Computed values

Compound  Symmetry  Theory  Remark  Calculated electronic band gap [eV]
ScNbSnC  P-6m2  HSE06  -  0.00
C4H9O3ReS  P212121  HSE06  -  3.54
PtCu4Au2  I4/mmm  r2SCAN  -  0.00
C6H6N2O  P21/c  HSE06  -  4.72
LiCdScF6  P-31c  HSE06  -  7.71
SrVO(PO4)  C2/c  HSE06  -  2.32
Tb2O2Te  I4/mmm  HSE06  4f levels left out  1.78
KCdFe2Br8  C2/m  HSE06  -  0.68
KCdGeP2  P-1  HSE06  -  1.61
Mg8Sn3Si  Pm-3m  r2SCAN  -  0.31
LaNpO2Cl2  P4mm  HSE06  -  2.71
CsYGeS3  P21/m  HSE06  -  1.74
aluminate sodalite Cd4Al6O12S  -  GW (G0W0@r2SCAN)  -  5.41
Cs2MgPu2S6  C2/m  HSE06  -  1.79
Cu2CdGeTe4  I-42m  HSE06  -  0.68
CaLa4Sb5  Immm  r2SCAN+rVV10  -  0.00
Rb2Mg(CO3)2  R-3m  HSE06  -  6.31
Ca4CePa3N8  R-3m  HSE06  -  0.00
Ga4Sb2O9  Pbam  HSE06  -  4.05
NbV2O7  Pa-3  HSE06  -  0.18
CaCrCuAs2  I-4m2  r2SCAN  -  0.00
Cs3PrPm2S6  C2/m  HSE06  4f levels left out  3.00
SrEuMgWO6  F-43m  HSE06  -  1.63
KTmSiS4  P21  HSE06  4f levels left out  3.96